We ran DFT (r2SCAN) on Al on Ga's site next to Fe on Ga's site in wurtzite GaN in P63mc (net spin 5 μB at charge 0 and 4 μB at charge -1) (remark: one charge would lose its carrier to a band; such values missed their lab check) and found that its emission width at 0 K (hole capture at charge -1) is 0.43 eV.
When the reaction MoHCp(CO)3* + O* → MoH(CO)3* + cyclo[CH(O)CHCHCHCH]* on Mo(110) precovered with 11.4 O per nm² (supercell area of 1.75 nm²) is calculated with rev-vdW-DF2 (remark: this method missed its lab check on clean surfaces' barriers; a bond is so stretched that an adsorbate may be little more than its pieces; it may split as it lands; the layer rearranges into a lower form than its reference; the layer has a lower arrangement that the search missed; the barrier may be far too high, as the path may not begin at the reactant's lowest pose; only an estimate, as no saddle converged), the activation barrier from the separately adsorbed reactants is 3.64 eV.
We ran PBEsol on r²SCAN geometries on one impact of a neutral 50 eV Ar atom on initially clean buckled-dimer Si(100)-p(2×2) with 13.5 F atoms added per nm² (incident along the normal, on a line that passes 1.99 Å from F 0.9 Å above the top and 1.23 Å from F 0.2 Å below the top, slab at 0 K) (remark: not checked against measurements; a longer run might end differently; one trajectory, not a mean) and found that its lasting energy change (of the relaxed slab holding the Ar and whatever left it, at rest, over the untouched slab and the free projectile) is 5.47 eV.
We ran r²SCAN with a full core hole on an O atom (neighbours Zn at 1.93 Å (which has 4 O), Zn at 2.05 Å (5 O), Zn at 2.05 Å (6 O), In at 2.12 Å (6 O)) in amorphous In-Zn oxide (In:Zn = 1:1) (defect-free, quenched sample 6, 1 eV broadening, energy scale calibrated to ZnO's measured peak) (remark: such values missed their lab check; a learned potential made the glass) and found that its onset of the O K-edge absorption (where the cross-section reaches 0.25 Mb) is 532.01 eV, its centroid of the O K-edge absorption (over 528 to 548 eV) is 538.60 eV, its peak energy of the O K-edge absorption (1st of 2 peaks) is 534.9 eV and its peak energy of the O K-edge absorption (2nd of 2 peaks) is 538.2 eV.
We ran B3LYP-D4/C-PCM on the aqueous cleavage of the Si-O bond of Si(OH)3-OH by water (1 further explicit water, in pure water, associative path) (remark: this method missed its lab check) and found that its Gibbs energy rise at 25 °C (between the two points that set ωB97M-V's barrier) is 111.0 kJ/mol.
When Co on B's site in BN in F-43m (charge 0, spin 1, about Cs symmetry, nucleus: B with 4 N at 1.55 to 1.58 Å, 2.59 Å from the atom with the most spin, mean of 2 alike) is calculated with r²SCAN on HSE06 geometries, the quadrupole coupling eQVzz/h of ¹¹B is -0.21 MHz and the net spin on the atom (in its Voronoi cell) is 0.004 electrons.
When a vacancy–C defect pair (V_O–C_O) in quartz (SiO2) in P3221, no. 154 (spin state with total moment 1 μB for defect charge -1 and 0 μB for defect charge -2) is calculated with DFT (r2SCAN) (remark: such energies were too low in their lab check), the vertical photoionization energy (electron release from charge -2) is 2.65 eV and the vertical emission energy if radiative (hole capture at charge -2) is 3.96 eV.
When an In atom (neighbours O at 2.08, 2.13, 2.16, 2.18, 2.29 and 2.33 Å; nearest metal In at 3.14 Å) in non-crystalline In–Ga–Zn oxide with [In]:[Ga]:[Zn] = 2:1:3 (pristine, quenched model 5) is calculated with DFT (r2SCAN) (remark: not checked against measurements; a learned potential made the glass), the initial-state In 1s binding-energy shift (relative to its element's mean in the defect-free film) is -0.27 eV.
When an O atom (bonded to 4 Hf at 2.15 to 2.27 Å; 2.5 Å from the defect's centre; 1.3 Å into the amorphous HfO2 from the SiO2/HfO2 interface nearest the channel's upper face) at an O vacancy (charge 0; 1.0 Å into the amorphous SiO2 from the SiO2/HfO2 interface nearest the channel's upper face) in a stack of HfO2/SiO2 on Si(110) is calculated with HSE06 ΔSCF (remark: atoms' shifts narrowly missed their lab check; one small model of the interface; includes this model's interface dipole), the core-level O 1s binding-energy shift (relative to the mean line inside the amorphous SiO2 on the channel's upper face without the defect) is -1.10 eV.
We ran r²SCAN on r²SCAN+rVV10 geometries on a vacuum-separated ZrO2 (-111) slab containing 6 cation layers and constructed from the monoclinic structure (space group P21/c) (bare, doped with 1 N for O and 1 F for O per 44 Å² cell, dopants in the middle layers) (remark: not checked against measurements) and found that its solution energy (taking up HF and NH3 and giving off H2O) is 1.644 eV per N and its magnitude of the change on doping in the vacuum-level step is 0.11 eV.
When H2O adsorbed on Al/Ru-terminated RuAl(110) is calculated with RPBE//rev-vdW-DF2 (remark: the same calculation in rev-vdW-DF2 missed its lab check on binding energies), the harmonic free energy of adsorption at 10 Pa (200 °C) is 0.88 eV, the harmonic free energy of adsorption at 10 Pa (300 °C) is 1.08 eV and the harmonic free energy of adsorption at 10 Pa (400 °C) is 1.28 eV.
When randomly placed Ta atoms on Al sites in NiAl in Pm-3m (11.8 per 100 lattice sites, or 24% of the Al sites, begun with parallel moments, atoms at rest, averaged over directions) is calculated with r²SCAN + Kubo-Greenwood on PBEsol geometries (remark: this functional tends to overestimate metals' moments), the residual resistivity of one spin channel alone (spin parallel to the starting moments) is 220 μΩ cm and the residual resistivity of one spin channel alone (spin antiparallel to the starting moments) is 210 μΩ cm.
We ran r²SCAN on HSE06 geometries on Ta on Hf's site in HfZrO4 in Pc (polar orthorhombic phase, Hf and Zr in alternate (001) planes, charge -2, spin 1/2, about C1 symmetry, nucleus: O with 2 Hf at 2.13 to 2.26 Å and 2 Zr at 2.15 to 2.25 Å, 3.7 Å from the atom with the most spin) (remark: this charge is never the stable one) and found that its quadrupole coupling eQVzz/h of ¹⁷O is -1.48 MHz and its net spin on the atom (in its Voronoi cell) is 0.023 electrons.
When an intermediate in the gas-phase ligand metathesis HfI4 + BCl3 → HfClI3 + BCl2I (2S+1 = 1, both reactant-side and product-side bonds present) is calculated with ωB97M-V//ωB97X-D3(BJ) (remark: not checked against measurements), the enthalpy at 298 K relative to the separated reactants is -0.1 kJ/mol.
We ran r²SCAN+rVV10 on r²SCAN geometries on one Ir atom inserted into a silicon-rich a-SiN:H network containing 13% hydrogen (electron chemical potential at midgap) (remark: not checked against measurements; the glass is a bond-switching model; no lower charge was tried) and found that its most stable charge state is -1 e.
We ran r²SCAN with semicore states on an O atom (bonded to 1 In and 3 Zn at 1.89 to 2.25 Å) in amorphous In-Ga-Zn oxide (In:Ga:Zn = 2:1:1) (defect-free, quenched sample 8) (remark: such values missed their lab check; a learned potential made the glass) and found that its quadrupole coupling C_Q of ¹⁷O is 1.42 MHz.
We ran ωB97M-V//ωB97X-D3(BJ) on the gas-phase dissociative electron attachment e⁻ + Sc(NMe2)2(OH) → Sc(NMe2)2⁻ + OH (remark: not checked against measurements) and found that its thermochemical threshold energy at 0 K is 4.98 eV.
We ran DFT (r2SCAN) on an O atom (bonded to 4 In; 3.28 Å from the defect) at an O vacancy holding one H (charge +1; as H on metal; the missing O was bonded to 4 In; nearest metals In at 2.2 Å, In at 2.3 Å, In at 2.3 Å, In at 2.4 Å and In at 3.6 Å) in amorphous oxide of In and Ga in the atomic ratio 3:1 (remark: not checked against measurements; a learned potential made the glass; without the cell's charged background, about 0.2 eV higher per unit of positive charge; with the core hole its sign may differ) and found that its initial-state O 1s binding-energy shift (relative to its element's mean in the defect-free film) is -0.09 eV and its initial-state O 1s binding-energy shift (relative to the same atom without the defect) is 0.17 eV.
When the reaction Co* + 2 Cl* + 2 HBr(g) → CoBr2(g) + 2 HCl(g) at the added Co atom (originally bonded to 4 Cl) on CoCl2(10-14) with an extra CoCl2 formula unit (1.49 nm² supercell) is calculated with r²SCAN+rVV10 (remark: this method missed its lab check on which materials etch), the overall reaction energy per atom removed is 1.14 eV.
When nickel at the Σ5 [001](210) symmetrical tilt grain boundary in fcc aluminum (at interstitial sites, 1.12 atoms nm⁻² of solute) is calculated with PBEsol + Landauer transport (remark: the same calculation in r2SCAN missed its lab check on pure metals' clean boundaries; may not be converged), the specific resistance added to the clean boundary's is 0.027 fΩ m², the specific resistance is 0.413 fΩ m², the mean electron reflection probability is 38.1 % and the Landauer conductance per area is 0.9237 ×10¹⁵ S/m².
We ran DFT (PBEsol) on a perovskite (BaZrO3)_8 cell with 1 O missing and Er occupying 2 of the Zr positions (lowest-energy supercell configuration found, free of stress, orthorhombic Pmm2, pseudocubic cell edges a ≤ b ≤ c) (remark: the same calculation in PBEsol on the r2SCAN+rVV10 structure missed its lab check) and found that its optical permittivity along a is 4.78, its optical permittivity along b is 4.71 and its optical permittivity along c is 4.78.
When a Na–B defect pair (Na_Mg–B_Mg) in rock salt MgO (energetically preferred configuration in each charge state) is calculated with DFT (r2SCAN) (remark: the supercell may bias an open shell's anisotropy; not checked against measurements), the slope of the formation energy with tensile biaxial strain in the (001) plane (charge -1, Fermi level at the valence band top, minimum over orientations) is -99 meV/%, the slope of the formation energy with tensile biaxial strain in the (001) plane (charge -1, Fermi level at the valence band top, maximum over orientations) is -91 meV/%, the slope of the formation energy with tensile strain under uniaxial stress along [110] (charge -1, Fermi level at the valence band top, minimum over orientations) is -86 meV/% and the slope of the formation energy with tensile strain under uniaxial stress along [110] (charge -1, Fermi level at the valence band top, maximum over orientations) is 0 meV/%.
When H2O* → OH* + H* on Ir(211) at a MeCp precoverage of 1.6 nm⁻² (supercell area of 1.82 nm²) is calculated with harmonic transition-state theory on r²SCAN+rVV10//rev-vdW-DF2 (remark: the same calculation in rev-vdW-DF2 missed its lab check on clean surfaces' barriers), the log10 of the forward rate constant in s⁻¹ (200 °C) is 7.9, the log10 of the forward rate constant in s⁻¹ (300 °C) is 8.7, the log10 of the forward rate constant in s⁻¹ (400 °C) is 9.3 and the log10 of the backward rate constant in s⁻¹ (300 °C, per site at unit coverages) is 0.9.
When the reaction Zr(cyclo[CCHCHCHCH])(CH3)2(Cp)* → Zr(CH3)2(Cp)* + cyclo[CCHCHCHCH]* on Al-terminated D023-ZrAl3(110) is calculated with r²SCAN+rVV10//rev-vdW-DF2 (remark: this method puts whole depositions too far uphill), the reaction energy (each species adsorbed separately) is -0.12 eV.